DFT (r2SCAN) predicts that a freestanding 3.09-nm-thick (101)-oriented thin film of Os2Al3 in I4/mmm (51 atomic planes, both surfaces truncated at the Al plane 0.59 Å above the next Al plane, current in the [010] direction at 300 K) (remark: not checked against measurements; magnetic here, unlike the bulk, perhaps spuriously; functionals differ widely on its moments) has a ballistic conductance per width (Fermi level shifted by -0.2 eV) of 26.3 G₀/nm, a ballistic conductance per width (Fermi level shifted by -0.1 eV) of 20.7 G₀/nm, a ballistic conductance per width (Fermi level shifted by +0.1 eV) of 18.3 G₀/nm and a ballistic conductance per width (Fermi level shifted by +0.2 eV) of 18.0 G₀/nm.
PBEsol on rescaled r2SCAN geometries predicts that a freestanding 1.08-nm-thick (0001)-oriented thin film of Os in P63/mmc (5-atomic-layer slab, ordered F adsorption on the top side at a coverage of 7.7 × 10¹⁴ atoms/cm², conduction along [11-20] at 300 K) (remark: not checked against measurements) has a ballistic conductance per width of 15.2 G₀/nm, a ballistic conductance per cross-sectional area of 1.09 ×10¹⁵ S/m², a ratio to the bulk's ballistic conductance per area of 0.921, a ratio to the bulk's conductivity (at the same constant relaxation time) of 0.671 and a ratio to the clean film's ballistic conductance (along the same crystal direction) of 0.686.
RPBE on rescaled PBEsol geometries gives a free-standing 0.2 nm thick (111) film of Ni in Fm-3m (1 atomic layer, 300 K, current along [10-1]) (remark: not checked against measurements) a ballistic conductance per width (Fermi level shifted by -0.2 eV) of 6.74 G₀/nm, a ballistic conductance per width (Fermi level shifted by -0.1 eV) of 6.93 G₀/nm, a ballistic conductance per width (Fermi level shifted by +0.1 eV) of 6.78 G₀/nm and a ballistic conductance per width (Fermi level shifted by +0.2 eV) of 6.08 G₀/nm.
DFT (r2SCAN) gives a freestanding 1.48-nm-thick (11-20)-oriented thin film of Pd2Al3 in P-3m1 (7-layer slab at 300 K, current in the [0001] direction) (remark: not checked against measurements) a ballistic conductance per width (Fermi level shifted by -0.2 eV) of 10.1 G₀/nm, a ballistic conductance per width (Fermi level shifted by -0.1 eV) of 10.1 G₀/nm, a ballistic conductance per width (Fermi level shifted by +0.1 eV) of 9.45 G₀/nm and a ballistic conductance per width (Fermi level shifted by +0.2 eV) of 9.17 G₀/nm.
RPBE on rescaled r2SCAN geometries gives a free-standing 0.61 nm thick (11-20) film of Cu2Al3 in P-3m1 (3 atomic layers, 300 K, current along [1-100]) (remark: not checked against measurements) a ballistic conductance per width (Fermi level shifted by -0.2 eV) of 6.26 G₀/nm, a ballistic conductance per width (Fermi level shifted by -0.1 eV) of 6.01 G₀/nm, a ballistic conductance per width (Fermi level shifted by +0.1 eV) of 5.71 G₀/nm and a ballistic conductance per width (Fermi level shifted by +0.2 eV) of 6.19 G₀/nm.
r2SCAN on rescaled PBEsol geometries gives a freestanding 1.7-nm-thick (10-10)-oriented thin film of Co in P63/mmc (16 atomic planes, top and bottom Co-terminated and truncated 0.71 Å above the next plane, [0001] transport at 300 K) (remark: not checked against measurements) a ballistic conductance per width of 22.8 G₀/nm, a ballistic conductance per cross-sectional area of 1.03 ×10¹⁵ S/m², a ratio to the bulk's ballistic conductance per area of 0.755, a ratio to the bulk's conductivity (at the same constant relaxation time) of 0.732 and a share of the ballistic conductance in the majority spin channel of 43 %.
RPBE on rescaled r2SCAN geometries gives a free-standing 0.86 nm thick (010) film of PdSi in Pnma (5 atomic layers, 300 K, current along [100]) (remark: not checked against measurements) a ballistic conductance per width of 5.39 G₀/nm, a ballistic conductance per cross-sectional area of 0.479 ×10¹⁵ S/m², a ratio to the bulk's ballistic conductance per area of 0.824 and a ratio to the bulk's conductivity (at the same constant relaxation time) of 0.427.
RPBE on rescaled r2SCAN geometries gives a free-standing 0.76 nm thick (111) film of CoSi in P213 (12 atomic layers, unlike faces with the top one Co-terminated and cut 0.71 Å above the next Si layer, with 3 N atoms/nm² adsorbed in an ordered layer on the top face, 300 K, current along [1-21]) (remark: not checked against measurements; functionals differ widely on its moments) a ballistic conductance per width of 1.93 G₀/nm, a ballistic conductance per cross-sectional area of 0.194 ×10¹⁵ S/m², a ratio to the bulk's ballistic conductance per area of 2.55, a ratio to the bulk's conductivity (at the same constant relaxation time) of 1.79, a share of the ballistic conductance in the majority spin channel of 48 % and a ratio to the clean film's ballistic conductance (along the same crystal direction) of 0.730.
DFT (r2SCAN) gives a freestanding 0.48-nm-thick (10-10)-oriented thin film of Re in P63/mmc (4 atomic planes, top and bottom Re-terminated and truncated 0.80 Å above the next plane, [0001] transport at 300 K) (remark: not checked against measurements) a ballistic conductance per width (Fermi level shifted by -0.2 eV) of 7.98 G₀/nm, a ballistic conductance per width (Fermi level shifted by -0.1 eV) of 7.53 G₀/nm, a ballistic conductance per width (Fermi level shifted by +0.1 eV) of 7.09 G₀/nm and a ballistic conductance per width (Fermi level shifted by +0.2 eV) of 7.62 G₀/nm.
DFT (r2SCAN) predicts that a freestanding 1.17-nm-thick (110)-oriented thin film of Nb in Im-3m (5-atomic-layer slab, ordered O adsorption on the top side at a coverage of 6.4 × 10¹⁴ atoms/cm², conduction along [1-1-1] at 300 K) (remark: not checked against measurements) has a ballistic conductance per width (Fermi level shifted by -0.2 eV) of 16.1 G₀/nm, a ballistic conductance per width (Fermi level shifted by -0.1 eV) of 16.2 G₀/nm, a ballistic conductance per width (Fermi level shifted by +0.1 eV) of 15.2 G₀/nm and a ballistic conductance per width (Fermi level shifted by +0.2 eV) of 15.2 G₀/nm.
PBEsol + non-self-consistent spin-orbit coupling on rescaled r2SCAN geometries predicts that a freestanding 0.71-nm-thick (111)-oriented thin film of Au in Fm-3m (3-atomic-layer slab, ordered N adsorption on the top side at a coverage of 6.8 × 10¹⁴ atoms/cm², conduction along [10-1] at 300 K) (remark: not checked against measurements) has a ballistic conductance per width (Fermi level shifted by -0.2 eV) of 4.70 G₀/nm, a ballistic conductance per width (Fermi level shifted by -0.1 eV) of 4.96 G₀/nm, a ballistic conductance per width (Fermi level shifted by +0.1 eV) of 4.50 G₀/nm and a ballistic conductance per width (Fermi level shifted by +0.2 eV) of 4.05 G₀/nm.
RPBE on rescaled r2SCAN geometries gives a freestanding 0.87-nm-thick (111)-oriented thin film of TiSi2 in Fddd (a<b<c axis convention, 14 atomic layers, both sides ending in Si with the cut 0.28 Å above the next Si layer, ordered layer of adsorbed Cl (4.4 atoms/nm²) on the top surface, evaluated at 300 K for current along [10-1]) (remark: not checked against measurements) a ballistic conductance per width (Fermi level shifted by -0.2 eV) of 4.24 G₀/nm, a ballistic conductance per width (Fermi level shifted by -0.1 eV) of 3.75 G₀/nm, a ballistic conductance per width (Fermi level shifted by +0.1 eV) of 4.31 G₀/nm and a ballistic conductance per width (Fermi level shifted by +0.2 eV) of 4.16 G₀/nm.